r2SCAN predicts that a (100)-oriented NaTcO3 surface (P21/m) has a workfunction of 2.15 eV.